When the dissociation of BiBr⁺ into Bi and Br⁺ in the gas phase is calculated with ωB97M-V//ωB97X-D3(BJ) (remark: not checked against measurements), the dissociation energy at 0 K is 6.28 eV.
When anion dissociation (ZrCl$_3$(NC$_4$H$_8$)⁻ → ZrCl$_2$(NC$_4$H$_8$)⁻ + Cl, gas phase) (ligand: pyrrolidino) is calculated with ωB97M-V//ωB97X-D3(BJ) (remark: not checked against measurements), the dissociation energy at 0 K is 5.26 eV.
When the reaction Ni(CO)$_3$(N$_2$)⁺(g) → Ni(CO)$_3$⁺(g) + N$_2$(g) is calculated with ωB97M-V//ωB97X-D3(BJ) (remark: not checked against measurements; far from the other functionals; the double hybrid and the other functionals disagree), the dissociation energy at 0 K is 0.36 eV.
We ran ωB97M-V//ωB97X-D3(BJ) on anion dissociation (SiHBr⁻ → SiBr⁻ + H, gas phase) (remark: not checked against measurements) and found that its dissociation energy at 0 K is 3.07 eV.
When the gas-phase dissociation InCl2(NEtMe)⁻ → InCl(NEtMe) + Cl⁻ is calculated with ωB97M-V//ωB97X-D3(BJ) (remark: not checked against measurements), the dissociation energy at 0 K is 1.94 eV.
When the gas-phase dissociation Ni(PF3)3⁺ → Ni(PF3)2⁺ + PF3 is calculated with ωB97M-V//ωB97X-D3(BJ) (remark: not checked against measurements; the double hybrid and the other functionals disagree), the dissociation energy at 0 K is 0.86 eV.
We ran ωB97M-V//ωB97X-D3(BJ) on the gas-phase unimolecular decomposition of the CF$_3$CH$_2$CH$_3$ cation to CH$_3$CH$_2$CF$_2$ + F⁺ (parent molecule: 1,1,1-trifluoropropane) (remark: not checked against measurements) and found that its dissociation energy at 0 K is 11.41 eV.
We ran ωB97M-V//ωB97X-D3(BJ) on the gas-phase dissociation n-C4F9⁻ → n-C3F7 + CF2⁻ (parent molecule: nonafluorobutyl radical) (remark: not checked against measurements) and found that its dissociation energy at 0 K is 4.15 eV.
When the dissociation of ClF⁺ into Cl and F⁺ in the gas phase is calculated with ωB97M-V//ωB97X-D3(BJ) (remark: not checked against measurements), the dissociation energy at 0 K is 7.57 eV.
We ran ωB97M-V//ωB97X-D3(BJ) on the gas-phase dissociation 2-C4F6⁺ → CF3CCCF2 + F⁺ (parent molecule: hexafluoro-2-butyne) (remark: not checked against measurements) and found that its dissociation energy at 0 K is 10.30 eV.
When the gas-phase dissociation Co(CO)2(NO)(NCMe)⁺ → Co(CO)(NO)(NCMe) + CO⁺ (NCMe: acetonitrile) is calculated with ωB97M-V//ωB97X-D3(BJ) (remark: not checked against measurements; spin-contaminated), the dissociation energy at 0 K is 8.84 eV.
When the gas-phase reaction RuOBr⁻ → RuO + Br⁻ is calculated with ωB97M-V//ωB97X-D3(BJ) (remark: not checked against measurements), the dissociation energy at 0 K is 2.40 eV.
We ran ωB97M-V//ωB97X-D3(BJ) on anion dissociation (RhOBr$_2$⁻ → RhOBr⁻ + Br, gas phase) (remark: not checked against measurements; unsure, as CCSD(T) disagrees) and found that its dissociation energy at 0 K is 2.72 eV.
When the gas-phase dissociation SeBr3⁻ → SeBr2⁻ + Br is calculated with ωB97M-V//ωB97X-D3(BJ) (remark: not checked against measurements), the dissociation energy at 0 K is 2.03 eV.
We ran ωB97M-V//ωB97X-D3(BJ) on the gas-phase dissociation GaH3(SMe2)⁺ (in loosely held pieces) → GaH3 + Me2S⁺ (remark: not checked against measurements; DFT may falsely share the charge between the ion's pieces) and found that its dissociation energy at 0 K is 0.63 eV.
We ran ωB97M-V//ωB97X-D3(BJ) on the gas-phase dissociation B(OMe)3⁺ → B(OMe)2 + OCH3⁺ (rearranged) (remark: not checked against measurements) and found that its dissociation energy at 0 K is 2.95 eV.